DFT results

Q: What does DFT (r2SCAN) give for monoclinic ZrHf₅N₅ [No. 12]?
A: The bulk elastic modulus is 247 GPa.

Q: What does DFT (r2SCAN) give for CaZn6Ga6 [Immm]?
A: The bulk elastic modulus is 70 GPa.

Q: What does r2SCAN+U give for rhombohedral Ni₄MgO₈ [No. 166]?
A: The bulk elastic modulus is 127 GPa.

Task: estimate the DFT (r2SCAN) result for hexagonal Al₃Nb₄ [No. 191].
Answer: bulk elastic modulus 165 GPa

Q: What does DFT (r2SCAN) give for cubic Zr₄MnS₈ [No. 216]?
A: The bulk elastic modulus is 60 GPa.

Q: What does r2SCAN+rVV10 give for monoclinic C₇H₇IO₂ [No. 4]?
A: The bulk elastic modulus is 10 GPa.

Task: estimate the DFT (r2SCAN) result for cubic SnInHf₆ [No. 200].
Answer: bulk elastic modulus 114 GPa

Q: What does DFT (r2SCAN) give for monoclinic Au₅SrBa₅ [No. 12]?
A: The bulk elastic modulus is 26 GPa.